Calculations on titanium trisulfide (001) [P2₁/m] grown on germanium(110) [Fd-3m], coincidence cell 2 with r2SCAN+rVV10 yield a separation work of 0.638 J/m², a shortest film–substrate distance of 2.21 angstrom and a dipole potential step across the interface of 0.825 eV.
Calculations on Pnma GeSe(001) on Pm-3m SrTiO3(110) with r2SCAN+rVV10 yield a separation work of 0.593 J/m², a shortest film–substrate distance of 1.83 angstrom and a dipole potential step across the interface of 0.211 eV.
Calculations on calcium pyroniobate (110) [Fd-3m] grown on germanium monosulfide (001) [Pnma] with r2SCAN+rVV10 yield a separation work of 0.721 J/m², a shortest film–substrate distance of 1.82 angstrom and a dipole potential step across the interface of -0.805 eV.
With r2SCAN+rVV10, we obtain for InGaSb₂(100) [P-4m2] [zincblende (110)] grown on RbDyS₂(0001) [R-3m], coincidence cell 2 a separation work of 0.181 J/m², a shortest film–substrate distance of 3.53 angstrom and a dipole potential step across the interface of 2.24 eV.